Computed values

CCSD(T)//ωB97X-D3(BJ) gives the gas-phase dissociation SeOCl → SeCl + O (remark: not checked against measurements) a bond dissociation energy at 0 K of 3.92 eV.
r²SCAN-D4//ωB97X-D3(BJ) predicts that gaseous MoO2Br⁻ (triplet, anion of: bromodioxomolybdenum) (remark: the singlet is spin-contaminated, so the true gap may differ much; a ground state's spin is unsure) has an electronic energy of the singlet relative to the triplet of 0.05 eV.
DFT-r2SCAN predicts that a Zn atom (bonded to 4 O; 3.87 Å from the defect) at an O vacancy holding one H (charge +1; as H on metal; the missing O was bonded to 2 In and 2 Ga; nearest metals Ga at 1.9 Å, In at 2.2 Å, Ga at 2.6 Å, In at 2.8 Å and In at 3.5 Å) in InGaZnO4 quenched into the amorphous state at 270 K ps⁻¹ (remark: not checked against measurements; a learned potential made the glass; without the cell's charged background, about 0.2 eV higher per unit of positive charge; with the core hole its sign may differ) has an initial-state Zn 1s binding-energy shift (relative to its element's mean in the defect-free film) of 0.51 eV and an initial-state Zn 1s binding-energy shift (relative to the same atom without the defect) of -0.08 eV.
LAK on r²SCAN geometries predicts that an O atom (neighbours Ga at 1.81 Å (which has 3 O), Zn at 1.98 Å (4 O), In at 2.12 Å (5 O); 2.99 Å from the defect) at an O vacancy (charge +1; the missing O was bonded to 1 In, 2 Ga and 1 Zn; nearest metals Ga at 1.8 Å, In at 1.9 Å, Ga at 2.1 Å, Zn at 2.5 Å and Zn at 3.5 Å) in amorphous In-Ga-Zn oxide (In:Ga:Zn = 1:2:1) (remark: a learned potential made the glass; this form is never the stable one in HSE06) has a net s spin on the atom (in its PAW sphere) of 0.004 electrons and a net p spin on the atom (in its PAW sphere) of 0.069 electrons.